DFT results

HSE06+D3 gives neutral interstitial Sn in MgSn₃Zn₂O₆ (space group Pmm2, orthorhombic) (supercell of 24 atoms) a calculated max. energy gap near EF of 0.551 eV and a calculated energy of the lowest unoccupied state relative to the highest occupied state of 0.551 eV.
HSE06 gives the (10-10) surface of Ba2PdSn6 (space group P-3m1) (17.8 Å film) a work function Φ of 2.97 eV.
HSE06 gives the (110) surface of Ga2GeSe (space group I-42d) (4.0 Å film) a ⟨dNN⟩ of 2.434 Å, a geometric slab thickness excluding atomic radii of 3.100 Å and a shortest nearest-neighbor distance of 2.424 Å.
SevenNet-0 (machine-learned potential) predicts that a (110) slab of Ca₄PdAg (space group P4/mcc, tetragonal) (10.4 Å thick film) has a surface energy per unit area of 0.33 J m⁻².
PBEsol predicts that a (100) slab of AlSiP₃ (space group Pnma, orthorhombic) (11.7 Å thick film) (remark: doubtful: the cells may differ in a second way, such as a distortion that only some of them made, so their differences needn't come from the stated change) has a surface energy per unit area of 0.93 J m⁻².
r²SCAN+SOC predicts that a (010) slab of Sc₆GeS₅ (space group C2/m, monoclinic) (16.5 Å thick film) has a surface energy per unit area of 1.11 J m⁻².
PET-OMAD-S (machine-learned potential) predicts that Pd5AuInBi (space group Immm) has an energy of mixing ΔE_mix (reference states: Pd₅AuIn₂ and Pd₅AuBi₂, both in space group I4/mmm) of -11.48 meV/atom.
r2SCAN gives P substituting for Mg in wurtzite MgTe (space group P63mc) (1 in 24) an a-axis lattice constant of 4.571 Å, a cell parameter along the c axis of 7.491 Å, a mean dopant–neighbour distance over the 4 closest atoms of 2.868 Å and a change in cell volume per atom of 0.220 %.
PBEsol predicts that PdCu3 (space group P63/mmc) has an electronic density of states near the Fermi level (within about 0.4 eV) of 0.355 states/eV per atom.
PBEsol predicts that the (100) surface of TaRuCu2 (space group I4/mmm) (3.6 Å film) has a surface energy per unit area of 2.41 J m⁻².
LDA predicts that a neutral Cd vacancy (site 4 of 5) in Cd₅Zn₃S₈ (space group P3m1, trigonal) (supercell of 48 atoms) has a calculated max. energy gap near EF of 0.793 eV and a calculated energy of the lowest unoccupied state relative to the highest occupied state of 0.000 eV.
PBEsol predicts that O-site P (4-fold site) in LaSbO₄ (space group C2/c, monoclinic) (site fraction 1/16) has a total magnetization of the cell of 1 μ_B and a maximum local spin moment of 0.404 μ_B.
rVV10 predicts that Sn-site Ga (site 2 of 2) in Sn₂BiTaO₆ (space group R3, rhombohedral) (site fraction 1/8) has a calculated energy of the lowest unoccupied state relative to the highest occupied state of 0.208 eV.
mBEEF predicts that Rh substituting for Ni in TiCoNiCu (space group F-43m) (1 in 8) has an electronic density of states near the Fermi level (within about 0.4 eV) of 0.451 states/eV per atom.
HSE06 gives a (10-10) slab of MoVC₂ (space group P-3m1, trigonal) (5.0 Å thick film) (remark: doubtful: it includes the strain energy of another functional's geometry) a surface energy per unit area of 2.10 J m⁻².
HSE06 predicts that a (100)-cut slab of HfRhPtIn (~8 Å thick) has a work function Φ of 4.31 eV.